With r²SCAN-L, we obtain for a B-for-Te substitution in NiAs-type ScTe (12.5% B) a density of states within about 0.4 eV of the Fermi level of 0.602 states/eV per atom.

With HSE06, we obtain for a (100) film of Ni2InSn2 (about 9 Å thick ({100} on the underlying tetragonal axes), with Si for the outermost Sn) a calculated band gap of 0.0 eV.